DFT results

crystal; system; theory; remark; quadrupole coupling C_Q of ¹¹⁵In [MHz]
low-density amorphous InGaZnO4 (5.24 g/cm³); In atom (bonded to 6 O at 2.09 to 2.33 Å), defect-free quenched configuration #5; HSE06 on r2SCAN geometries; "such values missed their lab check, which had only other elements; a learned potential made the glass"; -248